Computed values

formula	system	functional	remark	result
an O vacancy with added N near the interface of amorphous HfO2 on amorphous InGaZn4O7	0.9 Å into the amorphous InGaZn4O7 from interface 2	r²SCAN	one site in one model; the defect moves or rebonds away from this site; includes a wider rearrangement of the stack; not checked against measurements	N binding energy with E_F at midgap of a-InGaZn4O7 (free-atom reference, positive = bound) 6.10 eV
an O vacancy with added N near the interface of Al2O3 on In0.5Ga0.5As(110)	0.3 Å into the amorphous Al2O3 from interface 1, the upper (110) face of In0.5Ga0.5As against Al2O3	HSE06	one site in one model; includes a wider rearrangement of the stack; the carrier is trapped on other atoms nearby; not checked against measurements	N binding energy at fixed charge state q = +1 (free-atom reference, positive = bound) 5.51 eV
an O vacancy with added N near the interface of monoclinic HfO2(001) on amorphous SiO2	2.5 Å into the monoclinic HfO2 from interface 1	HSE06	one site in one model; includes a wider rearrangement of the stack; not checked against measurements	binding energy (positive if bound) relative to a free N atom (Fermi level at the VBM of monoclinic HfO2) 4.26 eV
an O vacancy with added N near the interface of amorphous SiO2 on amorphous InGaZnO4	2.2 Å into the amorphous InGaZnO4 from interface 1	HISS	one site in one model; a lower structure may be missing; the passivant doesn't stay bonded at the defect; includes a wider rearrangement of the stack; an unsure charge correction; not checked against measurements	binding energy of N relative to a free N atom (positive if bound), Fermi level at the VBM of amorphous InGaZnO4 8.65 eV; N binding energy with E_F at midgap of a-InGaZnO4 (free-atom reference, positive = bound) 3.33 eV